Computed values

DFT-PBEsol predicts that Hf4Si3Ge (Pm-3m) has an incompressibility of 128 GPa.